(201)-oriented Th₅C₄F surface (space group #12)
functional: r2SCAN
work function φ: 2.25 eV

ZnCd₇Hg₁₆Mg₈S₃₂ (space group #121)
functional: HSEsol
calculated VBM–CBM gap: 1.67 eV

HfTaRe2 (space group Fm-3m)
functional: r2SCAN
bulk modulus K: 258 GPa

(210)-oriented FeB-type manganese monoboride surface (space group #62)
functional: r2SCAN
surface energy: 2.48 J/m²

Ni₁₅Co₂Sc₂ (space group #166)
functional: r2SCAN
bulk modulus K: 187 GPa

InSbSe (space group #6)
functional: optB86b-vdW
calculated VBM–CBM gap: 0.76 eV

Sn₂Ti₆N (space group #164)
functional: r2SCAN
remark: the magnetic order is undecided
highest magnetic moment on any atom: 0.23 μ_B
μ_0M_s: 0.00 T
magnitude of the spin polarisation P at the Fermi energy: 0.00 %
FM stabilisation energy against the most favourable competing order: -3 meV per magnetic atom

TiZn₁₂Si₅O₂₄ (space group #1)
functional: r²SCANh
atomic volume: 12.6 Å³/atom

Cr₂CdSeS₃ (space group #44)
functional: r²SCAN+rVV10
shear modulus μ: 32 GPa
Young's modulus: 85 GPa

ytterbium disilicide (space group #191)
functional: r2SCAN
E_form: -0.53 eV per atom

(111)-oriented L12 Ir₃Sc surface (space group #221)
functional: r²SCAN+rVV10
work function φ: 4.59 eV

Hg₂SrO₂Cl₂ (space group #14)
functional: r2SCAN
bulk modulus K: 46 GPa

Ga₂Ag₉Sr (space group #141)
functional: r2SCAN
E_form: -0.11 eV per atom

(10-10)-oriented Sn₃GaZr₅ surface (space group #193)
functional: r2SCAN
surface energy: 1.45 J/m²

AuAgPd₂ (space group #160)
functional: r2SCAN
atomic volume: 16.1 Å³/atom

Cr₂MgSe₄ (space group #227)
functional: r2SCAN
net magnetization: 0.86 μB per atom

V2Cr2C3 (space group C2/m), (201) surface
functional: r2SCAN
work function φ: 4.12 eV

Ag₉Ni₄La₁₁ (space group #65)
functional: r²SCAN+rVV10
density: 7.74 g/cm^3
formation energy with respect to competing phases: 6 meV/atom
cohesive energy of the solid: 4.21 eV per atom
D(EF): 0.82 per eV per atom

Hf6N5 (space group C2/m), (10-1) surface
functional: the study of adsorption in HSE06 (starting from r²SCAN's structures)
adsorption energy E_ads of H at the HSE06 level: -0.33 eV
adsorption energy E_ads of N at the HSE06 level: -3.48 eV
E_ads(H) − E_ads(N) (HSE06): 3.14 eV

Y₄Sb₃Se (space group #65)
functional: r²SCAN+rVV10
density: 5.90 g/cm^3
formation energy with respect to competing phases: 5 meV/atom
cohesive energy of the solid: 5.14 eV per atom
D(EF): 0.23 per eV per atom

MoTeSe (space group P-3m1)
functional: r²SCAN+D4
bulk modulus K: 42 GPa

(0001)-oriented Zr₅Sb₃ surface (space group #193)
functional: r²SCAN+rVV10
work function φ: 3.32 eV

Bi₄As₂Se₃ (space group #164)
functional: vdW-DF3-opt2
density: 8.06 g/cm^3
formation energy with respect to competing phases: 25 meV/atom

Co₅Fe₂Ge (space group #55)
functional: r2SCAN
net magnetization: 1.72 μB per atom

SrAl2Ge2 (space group P-3m1)
functional: r2SCAN
E_form of the lowest-energy stoichiometric antisite pair: 2.22 eV

DyAsO4 (space group I41/amd)
functional: r2SCAN
hole polaron level depth (ε_pol − E_VBM): 1.75 eV
EST(h⁺): 0.545 eV

N₈H₃₂SnTe₃Br₂₄ (space group #221)
functional: HSE06+D3
bandgap calculated with spin–orbit coupling (SOC): 2.24 eV
density: 3.63 g/cm^3
formation energy with respect to competing phases: -1 meV/atom

(10-10)-oriented In₃Pd₂Gd₃ surface (space group #189)
functional: r2SCAN
surface energy: 1.16 J/m²

BeMgSi₂P₄ (space group #82), Co-for-Si substitution (Co_Si)
functional: r²SCAN, against HSE06's band edges
donor energy level below the bottom of the conduction band: 1.49 eV
acceptor ionization energy: 1.38 eV
energy separation between the deepest defect level and the nearest band edge: 0.60 eV
defect-related photoluminescence (PL) peak energy: 1.21 eV
defect capture barrier Eb (classical): 2.18 eV

Bi₃Hf₄Te (space group #187)
functional: r²SCAN+rVV10
net magnetization: 0.00 μB per atom

Cd4Se3S (space group Pmn21), Sn on Se's site
functional: the study of a defect (r²SCAN+rVV10, along one configuration coordinate)
FWHM of the defect emission band at 300 K: 0.41 eV
total Huang-Rhys (HR) factor of the defect centre: 50.0

wurtzite BP (space group P63mc)
functional: r2SCAN
E_form: -0.47 eV per atom
expt.: BP (phase not stated): formation enthalpy = -27.6 kcal/mol (298 K, crystalline, fluorine bomb calorimetry)